First-principles data

At the DFT (PBEsol) level, MnSnBr6 (R-3) shows a calculated band gap of 0.53 eV. At the r2SCAN meta-GGA level, Mg2S2Se3Zn3 (R3m) (remark: without LO-TO splitting) shows a highest zone-center phonon frequency of 380 cm⁻¹.